Simulation summary

gold(I) sulfide (space group Pn-3m), conduction electrons by HSE06 with spin–orbit coupling -> highest power factor normalised by the relaxation time at room temperature with a Seebeck coefficient of magnitude no less than 100 microvolts per K 4.5 ×10¹⁰ W/(m K² s)